r2SCAN on an unrelaxed geometry taken from a crystal run on gaseous Fe(C11H5F6N3)(hfac)2 (C11H5F6N3 has SMILES FC(F)(F)c1cc(C(F)(F)F)nc(-c2ccccn2)n1), from the crystal with space group P21/c, 4 formula units per primitive cell finished: energy of the S = 1 state relative to the S = 2 state = 91 kJ/mol, energy of the S = 0 state relative to the S = 2 state = 113 kJ/mol